Calculated properties

hybrid DFT (HSE06) gives chromium substituting for aluminum in AlN (net spin moment: 2 μB for charge +1, 3 μB for charge 0) (remark: such values missed their lab check) an emission FWHM at 0 K for hole capture in charge state 0 of 0.61 eV.